First-principles data

A neutral Mo vacancy (site 2 of 2) in Mo2Rh5Co (Amm2) (32-atom cell, from the pure elements) was studied in HSE06 hybrid DFT (remark: doubtful: it includes the strain energy of another functional's geometry), where its formation energy equals 2.4 eV.

Within r2SCAN meta-GGA, a neutral vacancy on the N sublattice (site 4 of 7) in Sc₄In₂AlN₇ (Imm2, #44) (28-atom supercell, referenced to the pure elements) is found to have a formation energy of 3.4 eV.

A neutral Ga vacancy in Sc5Ga2Te (Fmmm) (32-atom cell, from the pure elements) was studied in r²SCAN+SOC (remark: doubtful: it includes the strain energy of another functional's geometry), where its formation energy equals 2.5 eV.

Within SG4, a neutral vacancy on the Sn sublattice in Ag₂SnBiTe₄ (P2/m, #10) (32-atom supercell, referenced to the pure elements) (remark: doubtful: it includes the strain energy of another functional's geometry) is found to have a formation energy of 1.6 eV.

A neutral Ru vacancy in SrRuFeGe2 (I-4m2) (25-atom cell, from the pure elements) was studied in HSE06 hybrid DFT (remark: doubtful: it includes the strain energy of another functional's geometry), where its formation energy equals 1.6 eV.

Within DFT-LDA, neutral Cu on the Ag site in AgCu₆ (R3̄, #148) (Cu-rich environment, 28 atoms per supercell) (remark: doubtful: it includes the strain energy of another functional's geometry) is found to have a formation energy of 0.3 eV.

A neutral vacancy on the Co sublattice (site 2 of 6) in TiTaW₂Co₁₂ (Amm2, #38) (32-atom supercell, referenced to the pure elements) was studied in PET-OMat-S (machine-learned potential), where its formation energy equals 2.0 eV.

Within DFT (PBEsol), a neutral In-on-Tl antisite in RbTlIn2I4 (P2/m) (32-atom cell, from the pure elements) is found to have a formation energy of 0.4 eV.

Neutral In on the Al site in ZrZnInAl (Pmmm, #47) (32-atom supercell, referenced to the pure elements) was studied in PET-OMat-S (machine-learned potential), where its formation energy equals 0.4 eV.

A neutral native Cu interstitial in Ca₂Pt₇CuP₃ (I4̄m2, #119) (26-atom supercell, referenced to the pure elements) was studied in DFT (PBEsol), where its formation energy equals 0.4 eV.

Within r²SCAN+D3(BJ), neutral Cu on the Rh site in MgRhCu₂ (P4/mmm, #123) (32-atom supercell, referenced to the pure elements) is found to have a formation energy of 0.3 eV.

Within r2SCAN meta-GGA, a neutral vacancy on the Ta sublattice (next to 6 P) in TaNb₂AsP₂ (Imm2, #44) (48-atom supercell, referenced to the pure elements) is found to have a formation energy of 4.6 eV.

Within DFT (PBEsol), a neutral vacancy on the Ir sublattice (next to 12 Ir) in Ir₃Ni (P4/mmm, #123) (Ir-rich environment, 32 atoms per supercell) is found to have a formation energy of 2.1 eV.

Neutral Mg on the Pt site (site 4 of 5) in Mg₄Pt₅Sn₆ (Cm, #8) (45-atom supercell, referenced to the pure elements) was studied in HSE06 hybrid DFT (remark: doubtful: it includes the strain energy of another functional's geometry), where its formation energy equals 2.7 eV.

Within HSE06 hybrid DFT, a neutral vacancy on the Nb sublattice (site 5 of 5) in Nb₁₂Pd₃In (Pmmm, #47) (32-atom supercell, referenced to the pure elements) (remark: doubtful: it includes the strain energy of another functional's geometry) is found to have a formation energy of 2.5 eV.

Neutral H in an interstitial position in SrSi₂ (R3̄m, #166) (Si-rich environment, 24 atoms per supercell) was studied in r2SCAN meta-GGA, where its formation energy equals 0.1 eV.

Within TM, neutral Se on the Sn site in RaAg₂SnSe₄ (I222, #23) (32-atom supercell, referenced to the pure elements) (remark: doubtful: it includes the strain energy of another functional's geometry) is found to have a formation energy of 2.7 eV.

A neutral Si interstitial in Sc2SiS (Cmcm) (32-atom cell, from the pure elements) was studied in SOGGA (remark: doubtful: it includes the strain energy of another functional's geometry), where its formation energy equals 3.7 eV.

A neutral vacancy on the F sublattice (next to 1 Ca, 8 F, 2 La and 1 Na) in NaCaLaF₆ (P3, #143) (27-atom supercell, referenced to the pure elements) was studied in WC (remark: doubtful: it includes the strain energy of another functional's geometry), where its formation energy equals 6.4 eV.

Neutral Cu on the Ag site in Ag₂CuAl₉ (P3̄, #147) (36-atom supercell, referenced to the pure elements) was studied in PET-OMat-S (machine-learned potential), where its formation energy equals -0.3 eV.

Neutral Hg on the Te site (site 4 of 6) in Hg₇SeTe₆ (Cm, #8) (42-atom supercell, referenced to the pure elements) was studied in PET-OMAD-S (machine-learned potential), where its formation energy equals 1.3 eV.

Within DFT (PBEsol), a neutral vacancy on the W sublattice in Co₂WSi₃ (P4̄m2, #115) (24-atom supercell, referenced to the pure elements) is found to have a formation energy of 2.3 eV.

Within PET-OMAD-S (machine-learned potential), neutral Hg on the Zn site (site 1 of 3) in CdHg₃Zn₃Te₇ (R3m, #160) (42-atom supercell, referenced to the pure elements) is found to have a formation energy of 0.5 eV.

Within r2SCAN meta-GGA, a neutral vacancy on the vanadium sublattice (4-fold site) in ZnV₂O₄ (R3m, #160) (28-atom supercell, referenced to the pure elements) is found to have a formation energy of 3.3 eV.

Within optB88-vdW, neutral C in an interstitial position in Ba₂SrAg₆ (P3̄1m, #162) (27-atom supercell, referenced to the pure elements) (remark: doubtful: it includes the strain energy of another functional's geometry) is found to have a formation energy of 3.3 eV.

A neutral At-on-Sr antisite in Sr2PAt (R-3m) (28-atom cell, from the pure elements) was studied in DFT (PBEsol), where its formation energy equals 3.5 eV.

A neutral vacancy on the B sublattice in GaAlBN₃ (Cc, #9) (36-atom supercell, referenced to the pure elements) was studied in PET-OMat-S (machine-learned potential) (remark: doubtful: the cell, or its vacuum, may be too small for this result), where its formation energy equals 7.2 eV.

Within r²SCAN+D3(BJ), a neutral vacancy on the S sublattice (next to 1 Sn and 2 Ta) in TaSn₂S₄Se₂ (C2/m, #12) (27-atom supercell, referenced to the pure elements) is found to have a formation energy of 2.2 eV.

Within HSE06 hybrid DFT, a neutral vacancy on the Ir sublattice in Sr₂IrGe (Amm2, #38) (32-atom supercell, referenced to the pure elements) (remark: doubtful: it includes the strain energy of another functional's geometry) is found to have a formation energy of 0.9 eV.

A neutral vacancy on the Se sublattice (site 3 of 4) in Nb₂WReSe₈ (Pmm2, #25) (24-atom supercell, referenced to the pure elements) was studied in rVV10, where its formation energy equals 2.8 eV.

Within HSE06 hybrid DFT, a neutral vacancy on the U sublattice in U₂N₂Te (P3̄m1, #164) (30-atom supercell, referenced to the pure elements) (remark: doubtful: it includes the strain energy of another functional's geometry) is found to have a formation energy of 4.0 eV.

Within r2SCAN meta-GGA, neutral As on the Sc site (next to 2 As, 1 S and 3 Te) in Sc₈As₃Te₄S (R3̄m, #166) (32-atom supercell, referenced to the pure elements) is found to have a formation energy of 3.3 eV.